formula & space group & theory & remark & highest zone-center phonon [cm⁻¹] \\
\hline
tetragonal Zn$_5$Sn$_7$ & I4mm & PET-MAD-S 1.6 (machine-learned potential) & without LO-TO splitting & 182 \\